With DFT (r2SCAN), we obtain for the Ru_{i} defect in baddeleyite-type hafnia (total spin moment of 2 μB in the +4 charge state and 1 μB in the +3 charge state) (remark: an unsure charge correction; such values missed their lab check) an emission FWHM at 0 K for electron capture in charge state +4 of 0.49 eV.